Simulation summary

| Crystal | Space group | System | Method | Result |
|---|---|---|---|---|
| Li2ZnBr2Cl2 | Cmm2, orthorhombic | - | DFT (LDA) | static ε_r 5 |
| Ru5Ge | P-3m1, trigonal | constrained to the Fe5Ge lattice | DFT (LDA) | density of electronic states g(E) within roughly 0.2 eV on either side of the Fermi level 0.816 states/eV per atom |
| Zr4C3O | Pm-3m, cubic | - | DFT (r2SCAN) | volume per atom 13 Å3/atom |
| Au2CuAl | P4/mmm, tetragonal | - | AM05 | lowest zone-center optical phonon frequency (negative if imaginary) 31.20 cm^-1 |